| Crystal | System | Method | Remark | Result |
|---|---|---|---|---|
| Si on Hf's site near the interface of monoclinic HfO2(001) on amorphous SiO2 | 0.4 Å into the monoclinic HfO2 from interface 2, at a site bonded to 7 O | HSE06 | one site in one model; a metastable level; includes a wider rearrangement of the stack; this method missed its lab check | ε(+1/0) − E$_{VBM}$ (monoclinic HfO$_{2}$) 0.97 eV; (+1/0) charge transition level below the CBM of monoclinic HfO$_{2}$ 4.71 eV; ε(+1/0) − E$_{VBM}$, a-SiO$_{2}$ 1.59 eV; (+1/0) charge transition level below the CBM of amorphous SiO$_{2}$ 5.89 eV; ε(0/-1) − E$_{VBM}$ (monoclinic HfO$_{2}$) 5.47 eV; (0/-1) charge transition level below the CBM of monoclinic HfO$_{2}$ 0.21 eV |
| OH-terminated amorphous SiO$_{2}$ (4.1 OH nm⁻²) | band of the antisymmetric Si-O stretch of O bonded to C and Si (mixed with the O-C stretch of CH3 bonded to O; one mode per cell) at the reacting site after the step O-H* + SiPh(OMe)3 → O-SiPh(OMe)2* + MeOH, slab model with a cell area of 1.5 nm² | rev-vdW-DF2 | not checked against measurements; one small patch, and a learned potential made the glass; the product may have lower forms | I$_{IR}$ per cell (E ⊥ surface) 28 km/mol |
| adsorbate-free Rh (111) facet | Si atom (bonded to O and 3 C) of intact adsorbed SiMe3(OH), areal coverage of 1.01 per square nanometer | PBEsol ΔSCF on r2SCAN+rVV10 geometries | not checked against measurements; the hole is probably overscreened in this small cell | core-level Si 2p3/2 binding-energy shift (relative to Si bonded to O and 3 C in gaseous SiMe3(OH), after adding the adsorbate-free surface's work function) -0.25 eV |
| 4H-SiC | fluorine–boron defect pair (F$_\text{i}$–B$_\text{C}$), 4H polytype, charge -1, spin 1/2, on the quasi-cubic site of C, about Cs symmetry, nucleus: B with 4 Si at 1.91 to 2.03 Å and 1 F at 2.14 Å, part of the defect and with the most spin | r2SCAN on HSE06 geometries | this charge is never the stable one | e²qQ/h for ¹¹B 1.98 MHz; Voronoi spin population of the atom 0.411 electrons |
| H elimination from adsorbed AlH(CH$_{3}$)$_{2}$ to adsorbed Al(CH$_{3}$)$_{2}$ on Al-terminated RuAl(100) carrying 2.5 EtCp/nm² | periodic surface cell of 1.61 square nanometres | rev-vdW-DF2 | the layer rearranges into a higher form than its reference, and a lower one may exist; the search may have missed a lower arrangement of the layer | aluminum-hydrogen distance in the activated complex (bond being broken) 4.06 Å; imaginary frequency of the transition state (magnitude, rigid slab) 759 1/cm; net adsorbate charge at the transition state from Bader analysis -0.15 e; ZPE correction to the forward barrier -0.08 eV |
| hydroxylated anatase TiO$_{2}$(001), OH_t density = 4.7 nm⁻² (t = terminal) | reaction O-Ti(NEtMe)3* + H2O → O-Ti(NEtMe)2(OH)* + HNEtMe (co-reactant's ligand exchange; following O-H* + Ti(NEtMe)4 → O-Ti(NEtMe)3* + HNEtMe; the grafted Ti is bonded to one O of the surface), 1.28 nm² simulation cell | HSE06-D3(BJ)//r2SCAN+rVV10 | not checked against measurements; the starting surface has a lower form | E$_{ads}$ before reaction (negative = bound) -0.27 eV; energy change on going from the separated reactants to the separated products -0.49 eV; energy of the adsorbed products relative to the separated reactants, before desorption -0.78 eV; energy needed to release the adsorbed product into the gas phase 0.29 eV |
| lone W adatom on the Ti-alloyed Mo(110) surface, with Ti in 25% of top-layer sites | - | transition-state theory on r2SCAN+rVV10 | not checked against measurements; the added element's arrangement is assumed | surface-diffusion hop rate per path, lowest-barrier direction, 25 °C 3.2e-11 s⁻¹; surface-diffusion hop rate per path, lowest-barrier direction, 100 °C 1.2e-06 s⁻¹; surface-diffusion hop rate per path, lowest-barrier direction, 250 °C 0.20 s⁻¹; surface-diffusion hop rate per path, lowest-barrier direction, 400 °C 160 s⁻¹ |
| SiMe3(OH) adsorbed on bare monoclinic HfO2(-111) | molecular adsorbate, areal density 0.76 nm⁻² | r2SCAN+rVV10 | at best metastable, as a reacted form is lower in r2SCAN+rVV10 | surface preparation energy (distortion to the adsorption geometry) 0.38 eV; E$_{def}$(adsorbate) 0.11 eV; interaction energy between the deformed adsorbate and the deformed surface -2.13 eV; nonlocal vdW term of the adsorption energy -0.43 eV |